| Formula | Space group | Case | Functional | Formation enthalpy [eV/atom] |
|---|---|---|---|---|
| yttrium monochloride | R-3m | 2D sheet, 1-layer slab | LDA | -1.64 |